First-principles data

According to transition-state theory on rev-vdW-DF2//r²SCAN+rVV10, the reaction Ru(C6H6)(chd) → Ru(C6H6)* + chd (Ru(C6H6)(chd) = (benzene)(1,3-cyclohexadiene)ruthenium) at a full inhibitor layer of (dimethylamino)trimethylsilane (bound by SiMe3(NMe2) + H* → SiC3H9* + C2H7N; 2.8 per nm²), less one molecule per cell, on OH-terminated amorphous SiO2 (4.1 OH nm⁻²) (1.45 nm² supercell, gas pressure 10 Pa) (remark: not checked against measurements; no saddle was found; one patch of a glass that a learned potential made; the products lie above the transition state; the slab has a lower form; with estimated vibrations) has a log10 of the net rate per site in s⁻¹, ignoring competing reactions (150 °C) of -32.3, a log10 of the net rate per site in s⁻¹, ignoring competing reactions (250 °C) of -25.4 and a log10 of the net rate per site in s⁻¹, ignoring competing reactions (350 °C) of -20.7.